Calculated properties

clean (110) surface of RuAl, surface Ru atom (bonded to 6 Al and 4 Ru, and to C of the adsorbate; 0.1 Å above the adsorbate-free surface's top heavy atom; one of 2 alike) beside reacted InMe3 (split into CH3In (on Al and Ru) and 2 × CH3 (on Al and Ru)), coverage 1.00 per nm² / RPBE ΔSCF on r2SCAN+rVV10 geometries (remark: its lab check passed, but had no case like this; other products may be lower) / core-level Ru 3d5/2 binding-energy shift (relative to the substrate's own line): 0.11 eV